Computed values

With r²SCAN, we obtain for interstitial F at the coincidence interface of Si-terminated NiSi2(111) with O-terminated α-quartz SiO2(0001) (0.88 nm² of interface per solute atom, surface cell ratio 7:4, relative rotation 19.1°, residual SiO2 strain 2.4% / 2.4%) (remark: this method missed its lab check; an idealized interface, with no sites tried inside the SiO2; the partner has distorted; the conductor would break within itself first; the bare oxygen-rich face may have a lower form) a Rice-Wang embrittlement energy per solute atom, signed negative for embrittlers and positive for cohesion enhancers, solute ending up on the NiSi2 fracture surface of -0.03 eV and a solute-induced change in the work of separation per unit area, with the solute left on the NiSi2 fracture surface of -0.01 J/m^2.
Calculations on SiMe3Cl adsorbed on Ge(100)-(2×1), with one SH and one H on each dimer, and every SH on the same side of the row (0.78 intact molecules per nm²) with r2SCAN+rVV10 yield a deformation energy of the surface of 0.01 eV, a ΔE_def of the adsorbate of 0.01 eV, an E_int between the deformed adsorbate and surface of -0.40 eV and an adsorption energy contribution from nonlocal vdW correlation of -0.25 eV.
With LAK on r2SCAN geometries, we obtain for a Zn atom (bonded to 5 O at 1.98 to 2.12 Å) in a-Ga-Zn-O (cation ratio Ga:Zn = 1:1) (quenched, defect-free, sample ID 4) (remark: such values missed their lab check; a learned potential made the glass) a ⁶⁷Zn C_Q of 18.5 MHz.
With r2SCAN ΔSCF on r2SCAN+rVV10 geometries, we obtain for an O atom (in C9H21O3Ti; bonded to C and Ti, and to In of the surface; one of 2 alike) of the adsorbed product of the step O-H* + Ti(OiPr)4 → O-Ti(OiPr)3* + iPrOH on hydroxyl-terminated bixbyite In2O3(111) with 3.4 bridging OH groups per square nanometer (0.56 nm⁻² coverage) (remark: not checked against measurements; the product may have lower forms) an O 1s CLS relative to the O bonded to C and Ti in gas-phase titanium(IV) isopropoxide, Ti(OiPr)4 of -0.51 eV, an initial-state part of the O 1s shift (relative to O bonded to C and Ti in gaseous Ti(OiPr)4) of 0.53 eV and a final-state (screening) part of the O 1s shift (relative to O bonded to C and Ti in gaseous Ti(OiPr)4) of -1.04 eV.
With HSE06, we obtain for the complex formed by a missing N atom and Mn replacing Ga (V_N–Mn_Ga) in wurtzite gallium nitride (charge +2, spin 3/2, about Cs symmetry, nucleus: Ga with 4 N at 1.93 to 1.99 Å, 3.17 Å from the atom with the most spin, mean of 2 alike) (remark: may be spin-contaminated) a C_Q(⁶⁹Ga) of 11.8 MHz, a nuclear quadrupole coupling asymmetry η of 0.43, an integrated spin magnetization in the atom's Voronoi volume of 0.009 electrons, a site-projected net spin of s character (PAW sphere) of 0.004 electrons and a spin-up minus spin-down p occupation in the atom's PAW sphere of 0.007 electrons.
Calculations on the complex formed by Cu replacing Ga and B replacing Ga (Cu_Ga–B_Ga) in zinc-blende gallium arsenide (in the q = -2 charge state) with r²SCAN (remark: such values missed their lab check, which had only other elements; one k-point can split like atoms by about 0.3 eV) yield an initial-state Ga 2p core-level shift (CLS) in binding energy vs. pristine bulk, mean over 2 atoms 3.3 Å from the defect centre of -0.49 eV, an initial-state Ga 2p core-level shift (CLS) in binding energy vs. pristine bulk, mean over 2 atoms 3.4 Å from the defect centre of -0.49 eV, an initial-state chemical shift of the gallium 2p binding energy for one atom 4.4 Å from the centre of the defect, referenced to the perfect lattice of -0.31 eV, an initial-state Ga 2p core-level shift (CLS) in binding energy vs. pristine bulk, mean over 2 atoms 4.5 Å from the defect centre of -0.57 eV, an initial-state Ga 2p core-level shift (CLS) in binding energy vs. pristine bulk, mean over 2 atoms 5.2 Å from the defect centre of -0.26 eV and an initial-state Ga 2p core-level shift (CLS) in binding energy vs. pristine bulk, mean over 2 atoms 5.3 Å from the defect centre of -0.57 eV.
Calculations on the complex formed by interstitial H and W replacing Hf (H_i–W_Hf) in ordered Hf0.5Zr0.5O2 (Pc) (spin state with total moment 0 μB for defect charge +3 and 1 μB for defect charge +2) with r²SCAN (remark: the pair isn't bound at some charges; the host also self-traps holes; such values missed their lab check) yield a spectral width of the emission at T = 0 K (h⁺ capture, initial q = +2) of 0.50 eV.
With r2SCAN+rVV10, we obtain for the reaction O-GeCl3* + NH3 → O-GeCl2(NH2)* + HCl (co-reactant's ligand exchange; following O-H* + GeCl4 → O-GeCl3* + HCl; the grafted Ge is bonded to one O of the surface) on (101)-oriented alpha-cristobalite SiO2 with a silanol number of 4.9 OH/nm2 (all single silanols) (1.63 nm² supercell) a final length of the Ge-N bond formed in the reaction of 1.81 Å and a final length of the H-O bond formed in the reaction of 0.98 Å.
Calculations on RhF6 adsorbed on Si-terminated MnP-type RhSi(011) (axes b < a < c) precovered with 20.2 Rh per nm² (surface cell area 1.58 nm²) with r2SCAN+rVV10//rev-vdW-DF2 (remark: the same calculation in rev-vdW-DF2 missed its lab check on clean surfaces; an adsorbed state may be short-lived; it may split as it lands) yield a ΔE_ads relative to the clean surface (positive = weaker adsorption) of 0.31 eV.
With PW6B95-D3(BJ)//ωB97X-D3(BJ), we obtain for the gas-phase abstraction reaction of O atoms with W(CH3)6 to give W(CH2)(CH3)5 and OH (remark: the same calculation in ωB97M-V missed its lab check on transition metals' reaction enthalpies; a species has a lower, rearranged form) a reaction enthalpy ΔH_r (298 K) of -25.5 kJ mol⁻¹.
With HSE06, we obtain for the complex formed by Li replacing Ga and Be replacing Ga (Li_Ga–Be_Ga) in monoclinic gallium(III) oxide (charge -2, spin 1/2, on the Ga site with 4 O at a mean 1.84 Å and the Ga site with 6 O at a mean 2.00 Å, about C1 symmetry, nucleus: O with 1 Be at 1.69 Å, 1 Ga at 1.88 Å and 1 Li at 2.26 Å, with the most spin) a ¹⁷O isotropic hyperfine coupling constant of -54.3 MHz, an anisotropic ¹⁷O hyperfine coupling constant b (A∥ = a + 2b) of -132 MHz, a C_Q(¹⁷O) of -13.5 MHz, a nuclear quadrupole coupling asymmetry η of 0.47, an integrated spin magnetization in the atom's Voronoi volume of 0.869 electrons and a site-projected net spin of s character (PAW sphere) of 0.013 electrons.
Calculations on the reaction SiH4* + Br* → SiH3* + HBr* on Mo/Si-terminated tetragonal MoSi2(110) with optB88-vdW//rev-vdW-DF2 (remark: not checked against measurements) yield a reaction energy with each species adsorbed separately of 1.28 eV.
Calculations on an O atom (bonded to 2 Ga and 1 Zn; 2.75 Å from the defect) at an O vacancy holding one H (charge +1; as H on metal; the missing O was bonded to 1 In, 1 Ga and 1 Zn; nearest metals Ga at 1.7 Å, In at 2.3 Å, Zn at 2.4 Å, In at 3.3 Å and Zn at 3.3 Å) in amorphous In-Ga-Zn oxide (In:Ga:Zn = 2:1:2) with HSE06 on r2SCAN geometries (remark: such values missed their lab check; a learned potential made the glass) yield an electric quadrupole coupling constant C_Q of the O-17 nucleus of 4.88 MHz.
With r2SCAN+rVV10, we obtain for a Si dangling bond with three Si back-bonds in the near-interface region of Si(001) covered by SiO2, model 3 (0.8 Å into the Si from interface 2, total charge 0, reaction: Si• + HF → Si-F + H) (remark: one path at one site in one model; the released atom ends up bonded, not free; the products have a lower arrangement; not checked against measurements) a final-state energy relative to the isolated neutral dangling bond and gas-phase HF of -0.62 eV.
With r2SCAN+rVV10//rev-vdW-DF2, we obtain for the reaction CO2* → CO* + O* on Ni-terminated δ-Ni2Si(100) (axes b < a < c) precovered with 5.7 CO per nm² (surface cell area 1.05 nm²) (remark: the same calculation in rev-vdW-DF2 missed its lab check on clean surfaces' barriers; the layer rearranges into a higher form than its reference, and a lower one may exist; it binds differently on the clean surface) a change in apparent activation energy relative to the clean surface, both measured from the gas phase of 0.33 eV.
Calculations on the oxidative addition of HBr to Ir(acac)(CO)2 to form IrH(acac)Br(CO)2 in the gas phase (acac: acetylacetonate) with PBE0-D3(BJ)//ωB97X-D3(BJ) (remark: the same calculation in ωB97M-V missed its lab check on activation energies) yield an enthalpy of activation at 298 K (singlet pathway, from separated reactants) of 38.9 kJ mol⁻¹.
With PBEsol on HSE06 geometries, we obtain for Pt on Al's site in wurtzite AlN (P63mc) (charge 0, spin 3/2, about C3v symmetry, nucleus: Al with 4 N at 1.89 to 1.91 Å, 5.02 Å from the atom with the most spin) (remark: the isotropic part lacks core polarization) a ²⁷Al Fermi contact coupling A_iso of 3.30 MHz and a ²⁷Al anisotropic hyperfine constant b (A∥ = a + 2b) of 0.47 MHz.
With RPBE//rev-vdW-DF2, we obtain for SiH3N(CH3)2 adsorbed on Si-terminated CoSi2(111) carrying 4.0 preadsorbed C5H5 per nm² (surface cell area 1.49 nm²) (remark: the same calculation in rev-vdW-DF2 missed its lab check on clean surfaces; an adsorbed state may be short-lived; the layer has a lower arrangement that the search missed; the clean surface's cell may differ in width; it binds differently on the clean surface) a ΔE_ads relative to the clean surface (positive = weaker adsorption) of 0.21 eV.
With r2SCAN on HSE06 geometries, we obtain for Sc on Si's site next to Ti on Si's site in 4H-SiC (P63mc) (4H polytype, charge 0, spin 1/2, on the quasi-cubic site of Si and the quasi-cubic site of Si, about C1 symmetry, nucleus: C with 4 Si at 1.87 to 1.90 Å, 2.8 Å from the atom with the most spin, the lower in isotropic coupling's size of 2 such) an integrated spin magnetization in the atom's Voronoi volume of 0.064 electrons.
Calculations on C on S's site next to Cl on S's site in 2H-MoS2 (P63/mmc) (2H polytype, at the measured lattice, charge 0, C3v symmetry, local vibrational mode: the 2nd highest of 2) with r²SCAN yield a KE(defect C)/KE(mode) of 0.90, a fractional contribution to the mode kinetic energy from a Cl atom in the neighbourhood of the defect of 0.03, a fraction of the mode's kinetic energy on a Mo atom 2.02 Å from the defect's C atom (largest fraction among 3 such atoms) of 0.02, a squared amplitude of the normalized mass-weighted eigenvector on a Mo atom 2.02 Å from the defect C, 2nd largest of 3 such values of 0.02, a fraction of the mode's kinetic energy on a Mo atom 2.02 Å from the defect's C atom (3rd largest fraction among 3 such atoms) of 0.02 and an angle of the mode eigenvector to the crystallographic c axis at the defect's carbon atom of 2 °.
Calculations on the recoil ejection of AlCl from the surface of initially clean Al(110) with 13.3 Cl atoms added per nm² (kick along the outward normal to the group fragment of 1 Al and 1 Cl as a whole with ligands that it shared with its neighbours, which has 6 Al-Al and 1 Cl-Al bonds to the surface and whose Al lies 5.69 Å below the highest atom, 0.90 nm² cell at 0 K, one trajectory after a recoil of 6.039 eV, the departing fragment being the kicked atoms with any ligands that hung on them, less any that have broken away) with r2SCAN molecular dynamics (remark: may be off, as the trajectory didn't conserve energy well) yield a restoring force on the departing fragment at 1067.74 fs of 0.06 eV/Å, a restoring force on the departing fragment at 1098.91 fs of 0.29 eV/Å and a restoring force on the departing fragment at 1145.66 fs of 0.65 eV/Å.
With ωB97M-V/SMD//B3LYP-D4, we obtain for the aqueous cleavage of the Hf-O bond of HfF3-OHf(OH)3 (a cluster model of HfO2) by H3PO4 (3 further explicit waters, etchant at 1 mol/L, a path on which the metal first binds the new group) (remark: this method missed its lab check; includes the metal's uptake of water; the metal may hold too few waters; forms with a further bridge, which can be much lower, were left out) an electronic energy of the post-reaction complex with respect to the separated reactants of -214.7 kJ mol⁻¹.
Calculations on the reaction Zr(CH3O)(MeCp)2(CH3)(g) + 2 SiH4(g) → ZrSi2(s) + MeCpH(g) + cyclo[C(CH2)CHCHCHCH](g) + 1/2 C2H4(g) + HCHO(g) + 5 H2(g) (MeCpH: 1-methylcyclopentadiene) with r2SCAN+rVV10//rev-vdW-DF2 (remark: this method missed its lab check, putting depositions too far uphill) yield an electronic reaction energy ΔE_r of 4.95 eV, a Gibbs free energy change at 200 °C for gaseous reactants and products each at 1 bar of 1.07 eV, a Gibbs free energy change at 300 °C for gaseous reactants and products each at 1 bar of 0.38 eV and a Gibbs free energy change at 400 °C for gaseous reactants and products each at 1 bar of -0.33 eV.
With PBE0-D3(BJ)/SMD//B3LYP-D4, we obtain for the cleavage of the Si–Si bond in the Si cluster model Si(SiH3)F2-SiH3 by aqueous OH⁻ (+1 explicit H2O, [etchant] = 1 M, associative route) (remark: this method missed its lab check; with so few waters the barrier may be far off) an effective activation Gibbs energy at 25 °C (maximum rise above the lowest preceding minimum, reactants included) of 39.4 kJ mol⁻¹ and a log10(k_Eyring/s⁻¹) per bond at 25 °C with 1 mol/L etchant of 5.9.
With binary-encounter-Bethe (BEB) theory on G0W0 levels//ωB97X-D3(BJ), we obtain for gaseous PH2F (name: fluorophosphine) (remark: not checked against measurements) an incident electron energy at maximum ionization cross section of 81 eV.
With PBEsol, we obtain for Mo substituting for Si at the (011) twin boundary in MnP-type NiSi (one solute atom per 0.66 nm²) (remark: not checked against measurements) a segregation energy at the most stable site, relative to a substitutional site in bulk NiSi (negative = favorable segregation) of -0.01 eV.
Calculations on an ordered monolayer of C6H6O (R-OH → RO* + H*, R = phenyl, H* on a surface anion) on anatase-type TiO2 with a clean exposed (101) plane (grafting density 2.58 molecules/nm², 1 per simulation cell) with r2SCAN+rVV10 on rev-vdW-DF2 geometries (remark: this kind of calculation missed its lab check; such changes were mostly too negative) yield a ΔWF upon coating (vacuum-level offset, band bending not included) of -0.91 eV.
Calculations on the etch step Cl2(g) → 2 Cl (together on the site's own Si), with the surface's Ge-Si (the named bond) and Si-Cl parted, and Ge-Cl formed (the first reaction of Cl2 near the Si-Ge back bond of (*Ge)(*Si)SiCl2; once the site has reacted with 1 Cl2) on Si0.5Ge0.5(100)-(2×1), with one Cl on each dimer atom (1.22 nm² surface cell) with r2SCAN+rVV10 (remark: this method missed its lab check on barriers; a higher saddle may lie on the way; another bond may react more easily; includes the strain of a crowded layer; one random arrangement of the alloy) yield an activation barrier relative to the adsorbed state of 0.74 eV, a TS energy relative to separated reactants of 0.53 eV, an activation barrier in the reverse direction of 2.75 eV and an effective activation energy E_a,eff (largest uphill climb from any state to a later one) of 0.74 eV.
With r²SCAN, we obtain for an O atom (bonded to 2 Ga and 1 Zn; 3.06 Å from the defect) at interstitial H (charge -1; as H on metal; nearest metals Zn at 1.7 Å, Zn at 1.9 Å, Zn at 2.0 Å, Zn at 3.1 Å and Zn at 3.4 Å) in amorphous In-Ga-Zn-O (In:Ga:Zn = 1:3:6) (remark: such values missed their lab check; a learned potential made the glass; usually not the lowest form at this charge; includes a lasting rearrangement of the glass) an electric quadrupole coupling constant C_Q of the O-17 nucleus of 4.68 MHz and an asymmetry parameter of the nuclear quadrupole interaction of 0.47.
With RPBE ΔSCF on r2SCAN+rVV10 geometries, we obtain for an Ir atom (bonded to 5 C, and to O and 3 Ir of the surface) of intact adsorbed (1,3-cyclohexadiene)(methylcyclopentadienyl)iridium on Ir(111), with a quarter layer of O in fcc hollows (2×2) (coverage 0.98 per nm²) (remark: its lab check passed, but had no case like this; partly dissociated, with a bond stretched by over 18%; a bond of the surface opens; less sure for a transition metal in a compound) an Ir 4f7/2 core-level binding energy relative to E_F (calibrated against one experimental peak) of 61.11 eV and a ΔE_B(Ir 4f7/2) relative to the substrate line of 0.30 eV.
With harmonic transition-state theory on RPBE//rev-vdW-DF2, we obtain for cleavage of CH3CH2I* into C2H5* and I* on Ru(0001) with 4.9 C2H5 per nm² preadsorbed (surface cell area 1.02 nm²) (remark: the layer has a lower arrangement that the search missed; the program warned about an electronic state; the search may have missed a lower arrangement of the layer; any barrier to entering the layer is left out) a log10(reaction probability per collision from the gas) at 300 °C, site blocking by the layer ignored of -13.7.
With r2SCAN + transition-state theory with a kT/h prefactor, we obtain for a Si dangling bond back-bonded to three O atoms near the interface of SiO2 on Si0.75Ge0.25(001) strained to Si (3.6 Å into the amorphous SiO2 from interface 2, total charge 0, reaction: Si-H + H2S → Si-SH + H2) (remark: one path at one site in one model; the products have a lower arrangement; not checked against measurements) a base-10 logarithm of the reverse rate constant (s⁻¹) including zero-point energy at 125 °C of -11.6 and a base-10 logarithm of the reverse rate constant (s⁻¹) including zero-point energy at 400 °C of -1.4.